compound	space group	system	functional	remark	valence band maximum below the vacuum level [eV]	expt.
monoclinic ordered AgBSe₁.₅S₀.₅	#5	(001) face, Ag termination above Se, from the bulk band edges	r2SCAN	-	5.02	-
rhombohedral ScSb₃Te₆	#166	(0001) face, Te termination above 3 Te, from the bulk band edges	r2SCAN+rVV10	-	5.19	-
tetragonal In₅AgTe₈	#111	(001) face, half a plane of Ag termination above 2 Te, from the bulk band edges	HSE06	-	5.47	-
monoclinic CuO₂F₃	#10	(001) face, F termination above CuF, from the bulk band edges	r2SCAN+rVV10	-	8.64	-
cubic Mg₂C (dimagnesium carbide)	#225	(111) face, Mg termination above C, from the bulk band edges	r2SCAN	-	3.06	-
Mg3Sb2	P-3m1	(01-11) surface, ending in Sb over Mg, from the bulk band edges	HSE06	-	5.18	Mg3Sb2 (P-3m1): ionisation energy 3.8 eV (photoemission threshold)
ilmenite-type manganese metastannate	-	(0001) face, Mn termination above 3 O, from the bulk band edges	r2SCAN+U	-	4.93	-
rhombohedral VCr₃AlS₈	#160	(112̄0) face, half a plane of Cr₂S₄ termination above AlCrVS₄, from the bulk band edges	r2SCAN	-	6.02	-
monoclinic FeTeO₃F	#14	(010) face, F (out of O₂F) termination above half a plane of Fe, Te, O, O₂F, 2 O (out of O₂F) and O, from the bulk band edges	HSE06	-	8.41	-
orthorhombic CaZrO3	Pnma	(001) surface, ending in 2 O over O, from the bulk band edges	HSE06	-	7.04	-
melilite-type Be₂LiNa₂F₇	-	(110) face, half a plane of Li termination above 2 F, from the bulk band edges	r2SCAN	-	8.80	-
rhodonite (MnSiO3)	P-1	(1-11) surface, ending in O (out of MnO2) over Mn (out of MnSiO2), O (out of MnO), Mn (out of MnO), SiO2 (out of MnSiO2), O, MnO (out of MnO2) and MnSiO, from the bulk band edges	r2SCAN+U	-	5.78	-
rhombohedral IrSr₄O₆	#167	(011̄2) face, half a plane of Sr termination above O, from the bulk band edges	r2SCAN	The ionisation energy lies outside the usual range, so it may be wrong	1.08	-
monoclinic Cu₄Gd₄Rb₂S₉	#12	(001) face, RbCuS termination above S, from the bulk band edges	HSE06	-	4.46	-
rhombohedral RhSr₄O₆	#167	(022̄1) face, O (out of Sr₂O₂) termination above O and Sr₂Rh, from the bulk band edges	r2SCAN	-	3.65	-
AgHg2BS4	Pmn21	(110) surface, ending in Ag over S, from the bulk band edges	HSE06	-	5.95	-